Simulation summary

OH-terminated amorphous HfO₂ (6.7 OH nm⁻²), C atom (bonded to 3 H and C; one of 4 alike) of intact adsorbed Si(OEt)4, θ = 0.84 nm⁻² / r2SCAN ΔSCF on r2SCAN+rVV10 geometries (remark: its lab check passed, but had no case like this; one small patch, and a learned potential made the glass; a bond of the surface opens) / EB(C 1s) (adsorbate-free surface E_vac = 0, calibrated to one experimental line) 289.69 eV
non-crystalline SiO₂ carrying 4.1 Si-CH₃ terminations per nm² of surface, surface C atom (bonded to 3 H, and to O of the adsorbate; 2.7 Å above the adsorbate-free surface's top heavy atom) beside reacted RuO4 (turned into CH3O4Ru (with CH3 from the slab, on Si)), θ = 0.69 nm⁻² / HSE06 ΔSCF on r2SCAN+rVV10 geometries (remark: its lab check passed, but had no case like this; one small patch, and a learned potential made the glass; other products may be lower) / EB(C 1s) (adsorbate-free surface E_vac = 0, calibrated to one experimental line) 291.58 eV
O(2×2)/Ru(0001) surface with hcp-site O at 1/4 ML coverage, C atom (in C5O5W; bonded to O and W; one of 3 alike) of reacted W(CO)6 (split into C5O5W (on Ru) and CO (on Ru)), θ = 0.99 nm⁻² / PBEsol ΔSCF on r2SCAN+rVV10 geometries (remark: its lab check passed, but had no case like this; other products may be lower) / C 1s BE (vs. EF, one-point calibration to experiment) 285.79 eV
unpassivated silicon (100) in the p(2×2) tilted-dimer structure, C atom (in C6H7; bonded to 3 H and C) of reacted Pt(MeCp)Me3 (split into C8H13Pt (on Si) and CH3 (on Si)), θ = 0.85 nm⁻² / r2SCAN ΔSCF on r2SCAN+rVV10 geometries (remark: its lab check passed, but had no case like this; other products may be lower) / EB(C 1s) (adsorbate-free surface E_vac = 0, calibrated to one experimental line) 290.11 eV
Mo(110), with half a layer of O in threefold hollows (2×1), C atom (in C2H6N; bonded to 3 H and N; one of 2 alike) of reacted ZrCp(NMe2)3 (split into C9H17N2Zr (on Mo and O) and C2H6N (on Mo)), coverage 0.89 per nm² / PBEsol ΔSCF on r2SCAN+rVV10 geometries (remark: its lab check passed, but had no case like this; other products may be lower) / C 1s BE (vs. EF, one-point calibration to experiment) 285.23 eV
bare Rh(111) slab, C atom (bonded to 3 H and Al, and to Rh of the surface; one of 2 alike) of intact adsorbed AlMe3, θ = 1.01 nm⁻² / r2SCAN ΔSCF on r2SCAN+rVV10 geometries (remark: its lab check passed, but had no case like this) / C 1s BE (vs. EF, one-point calibration to experiment) 283.63 eV
bare α-Al2O3(0001), C atom (in CH3Al; bonded to 3 H and Al) of reacted AlHMe2 (split into CH3Al (on O), H (on Al) and CH3 (on Al)), coverage 0.73 per nm² / HSE06 ΔSCF on r2SCAN+rVV10 geometries (remark: its lab check passed, but had no case like this; other products may be lower) / EB(C 1s) (adsorbate-free surface E_vac = 0, calibrated to one experimental line) 288.12 eV
bare Ir(111) slab, C atom (bonded to 3 H and C) of intact adsorbed EtOH, θ = 0.98 nm⁻² / RPBE ΔSCF on r2SCAN+rVV10 geometries / C 1s BE (vs. EF, one-point calibration to experiment) 284.44 eV